| compound | case | functional | remark | q for E_VBM ≤ E_F ≤ E_CBM in a-In2O3 [e] |
|---|---|---|---|---|
| V_O + F near the interface of a-HfO2 on a-In2O3 | 0.0 angstroms inside the HfO2 (amorphous) from interface 1 | HISS | one site in one model; shallow levels aren't counted | 1 |